Within hybrid DFT (HSE06), orthorhombic Pb₆O(BO₃)₃F (Pbcm) is found to have a computed lowest direct bandgap of 3.85 eV.

rhombohedral cesium dichlorobromide (R3̄m) was studied in r²SCAN+rVV10, where its lowest optical phonon frequency equals 68 1/cm, its frequency of the highest optical mode at the Γ point (LO–TO splitting included) equals 312 1/cm, its summed width of the hyperbolic frequency windows equals 120 1/cm and its ω_min of the polar optical modes equals 68 1/cm.

tetragonal ordered Ba₀.₈Ca₀.₂O (I4) was studied in hybrid DFT (HSE06), where its computed lowest direct bandgap equals 3.60 eV.

ThCr2Si2-type LuIr2Si2 (I4/mmm) was studied in DFT (r2SCAN), where its average interband ε_2 from 800 to 2500 nm equals 21.6, its mean absorption cross section per unit volume of a small sphere in water at wavelengths from 700 to 1350 nm equals 5.3 μm² per μm³ and its mean absorption cross section per unit volume of a small sphere in water at wavelengths from 400 to 700 nm equals 17.2 μm² per μm³.

Cs2Au2BrCl5 (I4mm) was studied in r²SCAN+rVV10, where its net magnetization equals 0.00 μB per atom.

Within r²SCAN+rVV10, rhombohedral SrGeN₂ (R3̄m) is found to have a computed band gap E_g of 1.38 eV.

TcO3F (P21/c) was studied in r²SCAN+rVV10 with independent particles and HSE06's gap, where absorption reaches 1 per μm, where its photon energy at which the absorption coefficient reaches 1 μm⁻¹ equals 3.94 eV.

Within hybrid DFT (HSE06), BaMgAlI7 (P1) is found to have a computed band gap E_g of 3.84 eV.

trigonal InGaTeO₆ (P312) was studied in hybrid DFT (HSE06), where its average volume per atom equals 10.8 Å^3/atom.

Within DFT (r2SCAN), tetragonal magnesium indium sulfide (I4̄) is found to have a net magnetization of 0.00 μB per atom.

Mn4BeB4 (Immm) was studied in DFT (r2SCAN), where its bulk modulus B_0 equals 171 GPa.

cubic HgAl₂Se₄ (Fd3̄m) was studied in r²SCAN with spin-orbit coupling, where its r²SCAN spin-splitting energy ΔE at the VBM equals 0.000 meV, its Rashba parameter at the VBM (r2SCAN) equals 0.00 eV Å, its spin splitting at the bottom of the conduction band with the r2SCAN meta-GGA equals 0.000 meV, its r²SCAN conduction-band-edge Rashba constant equals 0.00 eV Å and its ΔE_valley (VBM, r2SCAN) equals 0.000 meV.